Simulation summary

Q: What does DD-RSH-CAM give for Fe on Al's site in wurtzite AlN (P63mc)?
A: The minimum Fe–N interatomic distance in charge state +1 is 1.93 Å, the off-centre displacement of the Fe atom at charge +1 is 0.06 Å, the minimum Fe–N interatomic distance in charge state 0 is 1.96 Å, the off-centre displacement of the Fe atom at charge 0 is 0.01 Å, the minimum Fe–N interatomic distance in charge state -1 is 2.04 Å and the off-centre displacement of the Fe atom at charge -1 is 0.02 Å.

Q: What does DD-RSH-CAM give for an interstitial iron atom (Fe_i) in wurtzite InN (remark: this charge state isn't settled)?
A: The minimum Fe–N interatomic distance in charge state +3 is 1.95 Å and the minimum Fe–N interatomic distance in charge state +2 is 2.00 Å.

Task: estimate the DFT (r2SCAN) result for silicon-site iron (Fe_Si) in β-Si3N4.
Answer: minimum Fe–N interatomic distance in charge state 0 1.82 Å, off-centre displacement of the Fe atom at charge 0 0.02 Å, minimum Fe–N interatomic distance in charge state -1 1.89 Å, off-centre displacement of the Fe atom at charge -1 0.05 Å, minimum Fe–N interatomic distance in charge state -2 1.94 Å and off-centre displacement of the Fe atom at charge -2 0.09 Å

Q: What does DFT (r2SCAN) give for aluminum-site iron (Fe_Al) in ordered In0.125Al0.875N (Cm, No. 8) (ordered compound, not a random alloy, Wyckoff site 2a, 4 × N at d_avg = 1.91 Å)?
A: The minimum Fe–N interatomic distance in charge state +2 is 1.84 Å, the off-centre displacement of the Fe atom at charge +2 is 0.02 Å, the minimum Fe–N interatomic distance in charge state +1 is 1.89 Å, the off-centre displacement of the Fe atom at charge +1 is 0.02 Å, the minimum Fe–N interatomic distance in charge state 0 is 1.96 Å and the off-centre displacement of the Fe atom at charge 0 is 0.01 Å.

Q: What does hybrid DFT (HSE06) give for Fe on Ta's site in Ta3N5 (Cmcm) (on the 4c site with 6 N neighbours at a mean 2.08 Å) (remark: this charge state isn't settled)?
A: The minimum Fe–N interatomic distance in charge state -3 is 2.05 Å and the off-centre displacement of the Fe atom at charge -3 is 0.07 Å.

Q: What does DFT (r2SCAN) give for an interstitial iron atom (Fe_i) in ordered Sc0.125Al0.875N (Cm, No. 8) (alloy with ordered site occupancies)?
A: The minimum Fe–N interatomic distance in charge state +3 is 1.92 Å, the minimum Fe–N interatomic distance in charge state +2 is 1.99 Å, the minimum Fe–N interatomic distance in charge state +1 is 2.03 Å, the minimum Fe–N interatomic distance in charge state 0 is 1.87 Å and the minimum Fe–N interatomic distance in charge state -1 is 1.89 Å.

Q: What does DFT (r2SCAN) give for aluminum-site iron (Fe_Al) in YAl3N4 (Cm, No. 8) (ordered compound, not a random alloy, Wyckoff site 2a, 4 × N at d_avg = 1.96 Å)?
A: The minimum Fe–N interatomic distance in charge state +3 is 1.75 Å, the off-centre displacement of the Fe atom at charge +3 is 0.12 Å, the minimum Fe–N interatomic distance in charge state +2 is 1.82 Å, the off-centre displacement of the Fe atom at charge +2 is 0.11 Å, the minimum Fe–N interatomic distance in charge state +1 is 1.87 Å and the off-centre displacement of the Fe atom at charge +1 is 0.04 Å.

Q: What does DFT (r2SCAN) give for Fe on Ga's site in wurtzite GaN (P63mc)?
A: The minimum Fe–N interatomic distance in charge state -1 is 2.01 Å and the off-centre displacement of the Fe atom at charge -1 is 0.01 Å.